First-principles data

Compound; Space group; Theory; Remark; Highest Γ-point phonon frequency [1/cm]
RbAlF4; P4/mbm; DFT-r2SCAN; without LO-TO splitting; 677
lanthanum fluoride; P6₃/mmc; DFT-r2SCAN; without LO-TO splitting; 451
TiP₂S₆; R3; r2SCAN+rVV10; without LO-TO splitting; 583
tungsten dinitride; P6₄22; DFT-r2SCAN; without LO-TO splitting; 1199